Simulation summary

Ag2TeF6 (R-3) by TM (remark: doubtful: it includes the strain energy of another functional's geometry) -> ΔH_f -1.59 eV atom⁻¹
CuSnBi (F-43m) by PET-OMAD-S (machine-learned potential) -> lowest ω_opt(Γ) (< 0 if imaginary) 86.54 cm⁻¹